With PBEsol, we obtain for Sc2FeZn4Ge2 (I4/mmm) (on the lattice of Sc2FeAl4Ge2) an elastic stiffness c13 of 73.71 GPa, an elastic stiffness c33 of 145.7 GPa, an elastic stiffness c44 of 41.76 GPa, a maximum site-projected spin moment of 2.146 μ_B, a polycrystalline Poisson's ratio ν (Hill average) of 0.296 and a longitudinal sound speed in the polycrystalline material of 4.867 km s⁻¹.
Calculations on ReRu$_{3}$ (P6$_{3}$/mmc) with SevenNet-0 (machine-learned potential) yield an atomic volume of 14.2 Å^3/atom.
Calculations on tetragonal AgCdHgBSe4 (I-4) with HSE06 yield a calculated smallest direct gap of 0.970 eV.
With rev-vdW-DF2, we obtain for Cs2ScAgF6 (Fm-3m) a calculated smallest direct gap of 3.790 eV.
With LDA, we obtain for Pb$_{3}$SSe$_{2}$ (P-3m1) (-1.5% biaxial strain in the (0001) plane) (remark: without LO-TO splitting) a highest phonon wavenumber at q = 0 (without LO–TO splitting) of 208 cm-1.
With SevenNet-l3i5 (machine-learned potential), we obtain for Ge$_{4}$Pd$_{3}$Ru (Pm) a B$_{0}$ of 118 GPa.
Calculations on AuBa$_{2}$CoN$_{2}$ (Pmmm) with HSE06 yield a total magnetic moment per atom of 0.00 Bohr magnetons per atom.
Calculations on O$_{8}$Ti$_{3}$V (C222) (-2.25% biaxial strain in the (100) plane) with r²SCAN yield a lattice parameter a of 5.476 Å, a b of 9.270 Å, a cell length c of 5.221 Å, a density ρ of 4.042 g/cm^3, an average nearest-neighbour interatomic distance of 1.918 Å and a longest center-to-vertex distance in the O coordination polyhedron of 1.969 Å.